First-principles data

At the r2SCAN-D4//ωB97X-D3(BJ) level, the gas-phase dissociative electron attachment e⁻ + W(O)Me → WMe + O⁻ (remark: not checked against measurements) shows a thermochemical threshold energy at 0 K of 5.89 eV.
According to r2SCAN-D4//ωB97X-D3(BJ), the process e⁻ + GaF3(CO) → GaF3⁻ + CO (DEA, gas phase) (remark: not checked against measurements) has a thermochemical threshold energy at 0 K of -1.39 eV.
At the B2GP-PLYP-D3(BJ)//ωB97X-D3(BJ) level, Cl⁺ fragment ion production via e⁻ + LuOCl → LuO + Cl⁺ + 2e⁻ in the gas phase (remark: not checked against measurements) shows a thermochemical threshold energy at 0 K of 17.24 eV.
At the B2GP-PLYP-D3(BJ)//ωB97X-D3(BJ) level, the gas-phase dissociative ionization e⁻ + Sn(iPr)(NMe2) → Sn(NMe2)⁺ + iPr + 2 e⁻ (remark: not checked against measurements) shows a thermochemical threshold energy at 0 K of 8.31 eV.
According to B2GP-PLYP-D3(BJ)//ωB97X-D3(BJ), the gas-phase dissociative ionization e⁻ + SiI(OMe)2 → Si(OMe)2⁺ + I + 2 e⁻ (remark: not checked against measurements) has a thermochemical threshold energy at 0 K of 9.78 eV.
At the PBE0-D3(BJ)//ωB97X-D3(BJ) level, the gas-phase dissociative ionization e⁻ + InMe(OH)2 → In(OH)2 + CH3⁺ + 2 e⁻ (remark: not checked against measurements) shows a thermochemical threshold energy at 0 K of 12.53 eV.
According to CCSD(T)//ωB97X-D3(BJ), the gas-phase DEA reaction ClO3F + e⁻ → ClO2F + O⁻ (remark: not checked against measurements) has a thermochemical threshold energy at 0 K of 0.72 eV.
At the ωB97M-V//ωB97X-D3(BJ) level, the gas-phase dissociative ionization e⁻ + TeCl(NEtMe) → Te(NEtMe)⁺ + Cl + 2 e⁻ (remark: not checked against measurements; a ground state's spin is unsure; spin-contaminated) shows a thermochemical threshold energy at 0 K of 10.15 eV.
At the B2GP-PLYP-D3(BJ)//ωB97X-D3(BJ) level, the gas-phase dissociative ionization e⁻ + SiBr(NMe2) → SiBr⁺ + NMe2 + 2 e⁻ (remark: not checked against measurements) shows a thermochemical threshold energy at 0 K of 11.23 eV.
At the B2GP-PLYP-D3(BJ)//ωB97X-D3(BJ) level, the gas-phase dissociative ionization e⁻ + TaF4(OSiMe3) → TaF3(OSiMe3) + F⁺ + 2 e⁻ (remark: not checked against measurements) shows a thermochemical threshold energy at 0 K of 23.54 eV.
According to B2GP-PLYP-D3(BJ)//ωB97X-D3(BJ), the electron-induced fragmentation of a free Sc(NH2) molecule into a singly charged scandium cation, neutral NH2 and 2 outgoing electrons (remark: not checked against measurements; spin-contaminated) has a thermochemical threshold energy at 0 K of 10.03 eV.
According to r2SCAN-D4//ωB97X-D3(BJ), the gas-phase dissociative electron attachment e⁻ + MeOH → CH3 + OH⁻ (parent molecule: methanol) (remark: not checked against measurements) has a thermochemical threshold energy at 0 K of 2.00 eV.
At the ωB97M-V//ωB97X-D3(BJ) level, the gas-phase DEA channel SiF3(NH2) + e⁻ → SiF3 + NH2⁻ (remark: not checked against measurements) shows a thermochemical threshold energy at 0 K of 4.48 eV.
At the PBE0-D3(BJ)//ωB97X-D3(BJ) level, the S⁻ + WS⁺ ion-pair channel of gas-phase WS2 under electron impact (remark: not checked against measurements; a ground state's spin is unsure) shows a thermochemical threshold energy at 0 K of 10.61 eV.
At the B2GP-PLYP-D3(BJ)//ωB97X-D3(BJ) level, the gas-phase ion-pair formation e⁻ + NiCpH → NiH⁺ + Cp⁻ + e⁻ (remark: not checked against measurements) shows a thermochemical threshold energy at 0 K of 9.44 eV.
At the CCSD(T)//ωB97X-D3(BJ) level, the gas-phase dissociative electron attachment e⁻ + GeH2(SMe2) → GeH(SMe2) + H⁻ (remark: not checked against measurements) shows a thermochemical threshold energy at 0 K of 2.27 eV.
According to r2SCAN-D4//ωB97X-D3(BJ), the gas-phase dissociative ionization e⁻ + GaH3(CO) → GaH3 + CO⁺ + 2 e⁻ (remark: not checked against measurements) has a thermochemical threshold energy at 0 K of 14.25 eV.
At the CCSD(T)//ωB97X-D3(BJ) level, the Cl⁻ + TeOCl⁺ ion-pair channel of gas-phase TeOCl2 under electron impact (remark: not checked against measurements) shows a thermochemical threshold energy at 0 K of 8.12 eV.
At the PBE0-D3(BJ)//ωB97X-D3(BJ) level, O⁺ fragment ion production via e⁻ + OsOCl → OsCl + O⁺ + 2e⁻ in the gas phase (remark: not checked against measurements) shows a thermochemical threshold energy at 0 K of 19.74 eV.
At the CCSD(T)//ωB97X-D3(BJ) level, the gas-phase dissociative ionization e⁻ + ZrCpH3 → ZrCpH2⁺ + H + 2 e⁻ (remark: not checked against measurements) shows a thermochemical threshold energy at 0 K of 9.42 eV.
According to PBE0-D3(BJ)//ωB97X-D3(BJ), the gas-phase electron-impact dissociative ionization e + TaO(NH2)2 → TaO(NH2)⁺ + NH2 + 2e (remark: not checked against measurements) has a thermochemical threshold energy at 0 K of 11.73 eV.
At the CCSD(T)//ωB97X-D3(BJ) level, the gas-phase dissociative ionization e⁻ + Ni(NMe2) → Ni⁺ + NMe2 + 2 e⁻ (remark: not checked against measurements; spin-contaminated) shows a thermochemical threshold energy at 0 K of 10.03 eV.
At the PBE0-D3(BJ)//ωB97X-D3(BJ) level, the gas-phase dissociative ionization e⁻ + Zn(OH)(Me-amd) → Zn(Me-amd)⁺ + OH + 2 e⁻ (Me-amd: N,N'-dimethylacetamidinato) (remark: not checked against measurements) shows a thermochemical threshold energy at 0 K of 10.67 eV.
At the PBE0-D3(BJ)//ωB97X-D3(BJ) level, the gas-phase dissociative ionization e⁻ + SF4Br → SF4⁺ + Br + 2 e⁻ (remark: not checked against measurements; a species has a lower, rearranged form; the neutral has a lower form) shows a thermochemical threshold energy at 0 K of 11.03 eV.